a CuInP2S6-type monolayer of CuGaP2Se6 at the transition state of uniform polarization reversal, the polar form is taken with its dipole pointing up, doped by two symmetric gates, carriers at 300 K, atoms held fixed; GGA-PBEsol (remark: not checked against measurements); electronic free energy relative to its polar form with 10×10¹³ holes per cm²: -106.53 meV per 10-atom cell; electronic free energy relative to its polar form with 3×10¹³ holes per cm²: -13.46 meV per 10-atom cell; electronic free energy relative to its polar form with 1×10¹³ holes per cm²: 16.33 meV per 10-atom cell; electronic free energy relative to its polar form with no carriers: 31.68 meV per 10-atom cell; electronic free energy relative to its polar form with 1×10¹³ electrons per cm²: 31.95 meV per 10-atom cell; electronic free energy relative to its polar form with 3×10¹³ electrons per cm²: 28.03 meV per 10-atom cell